Calculated properties

Task: estimate the r²SCAN+rVV10 result for CuAlTe2 (I-42d).
Answer: energy relative to competing phases -32 meV/atom

Task: estimate the r²SCAN+rVV10 result for NaCdPO4 (Fdd2).
Answer: energy relative to competing phases 9 meV/atom